Zr5Si2O4S4 [I4/mmm] was studied in PBE, where its energy of formation equals -2.15 eV per atom.
monoclinic RuCrBaH6 [C2/c] was studied in r2SCAN, where its energy of formation equals -0.29 eV per atom.
spinel V2MgO4 [Fd-3m] was studied in PBE, where its energy of formation equals -2.40 eV per atom.
CoFeGaO4 [Imma] was studied in r2SCAN+U, where its energy of formation equals -1.75 eV per atom.
fluorite-type Ga2Pt was studied in r2SCAN, where its energy of formation equals -0.63 eV per atom.
Within r2SCAN+rVV10, monoclinic VLaLi2N3 [C2/m] is found to have an energy of formation of -1.11 eV per atom.
Within r2SCAN+D4, orthorhombic N3S4Br3 [Cmcm] is found to have an energy of formation of 0.30 eV per atom.
monoclinic MnVGe2 [P21] was studied in r2SCAN, where its energy of formation equals -0.17 eV per atom.
LuPdAl [P-62m] was studied in PBEsol, where its energy of formation equals -0.87 eV per atom.
tetragonal CoK5O2Se [P4/mmm] was studied in r2SCAN+rVV10, where its energy of formation equals -1.27 eV per atom.
Within r2SCAN, Eu2BiAs [R-3m] is found to have an energy of formation of -1.14 eV per atom.
hexagonal Bi3La5 [P63/mcm] was studied in r2SCAN+rVV10, where its energy of formation equals -1.01 eV per atom.